Calculated properties

## Al3PtTi2 (space group Cmmm)
rMS-RPBEl results
remark: doubtful: it includes the strain energy of another functional's geometry
E_form: -0.70 eV atom⁻¹

## KAlS2 (space group C2/c)
MVS results
strong-absorption onset (α = 10 μm⁻¹): 5.541 eV
spectral reflectance at 589 nm: 9.487 %
index of refraction at 589 nm: 1.890
589 nm extinction coefficient: 0.000
index of refraction at 193 nm: 2.791
193 nm extinction coefficient: 0.750

## Fe2Zr2CSi2 (space group C2/m), (100) surface, 4.0 Å film
MVS results
average DOS within approximately ±0.2 eV of the Fermi level: 0.815 states/eV per atom

## AuCuGa2La (space group Cmme), Li_Au, 1 in 6
GGA-PBEsol results
average DOS within approximately ±0.4 eV of the Fermi level: 0.571 states/eV per atom

## Hf4Se5Te3 (space group Pm), sheet, 1 layer
N12-SX results
calculated Eg: 0.52 eV

## Ag2Au3Zn2(001) slab (space group C2/m), 18.9 Å film
HISS results
electron work function: 4.55 eV

## AgPd12Y3 (space group P4/mmm)
HSEsol results
average DOS within approximately ±0.4 eV of the Fermi level: 0.414 states/eV per atom

## FrGaP (space group Immm), neutral Ga_P, 30-atom cell
r2SCAN meta-GGA results
average outward displacement of the defect's nearest neighbors: 0.180 Å
maximum host-atom displacement Δr_max: 0.250 Å